SnCsP (R3m, #160) by GW (G0W0@PBE) => calculated smallest direct gap 0.911 eV